First-principles data

formula  system  method  net spin moment (charge +1) [μB]  net spin moment (charge 0) [μB]  net spin moment (charge -1) [μB]  net spin moment (charge -2) [μB]
m-HfO2  In_Hf-Nb_Hf associate  hybrid DFT (HSE06)  1  0  1  2